Computed values

## V3Ru2Rh intermetallic [P4/mmm]
r2SCAN results
V 3d electron count per atom (filled states): 3.8
barycentre of the filled part of the V 3d band referenced to the Fermi energy: -2.52 eV
Ru 4d electron count per atom (filled states): 7.3
barycentre of the filled part of the Ru 4d band referenced to the Fermi energy: -3.55 eV
Rh 4d electron count per atom (filled states): 8.3
barycentre of the filled part of the Rh 4d band referenced to the Fermi energy: -3.55 eV

## scandium cobalt gallium silicide (Sc2Co5GaSi2) [P4/mbm]
r2SCAN results
avg. Bader charge (Sc): 1.58 e
avg. Bader charge (Co): -0.66 e
avg. Bader charge (Ga): 0.07 e
avg. Bader charge (Si): 0.03 e